Li2Sn2Se3 (C2/m, monoclinic) was studied in r2SCAN, where its average volume per atom equals 24.8 Å^3/atom.

SrWN3 (P1, triclinic) was studied in r2SCAN, where its κL along a at room temperature (BTE, r2SCAN) equals 9.44 W/(m·K), its lattice thermal cond. κ_latt ∥ b (T = 300 K, r2SCAN, Boltzmann eq.) equals 5.26 W/(m·K), its lattice thermal conductivity along the c axis at room temperature (BTE, r2SCAN) equals 5.15 W/(m·K), its phonon mean-free-path at a normalised accumulated thermal conductivity of 0.5 at room temperature (Peierls–Boltzmann equation, r²SCAN) equals 33.3 nm, its direction-averaged phonon thermal conductivity of the isotopically pure crystal at room temperature from the Boltzmann transport equation with r2SCAN equals 6.97 W/(m·K) and its four-phonon (4ph) share of scattering among the phonons responsible for heat transport at room temperature from the Peierls–Boltzmann equation in r2SCAN equals 7.5 %.

Within r2SCAN, BaAu2P4 (Fddd, orthorhombic) is found to have a density of 6.67 g cm⁻³, an energy relative to competing phases of -40 meV per atom and a cohesive energy of the solid of 3.79 eV/atom.

Within r2SCAN+U, Fe3CrV4O16 (P2/m) is found to have a largest site-resolved magnetic moment of 4.00 μB, a magnetisation μ0M of 0.08 T and a min(E_non-FM) − EFM of -20 meV per magnetic atom.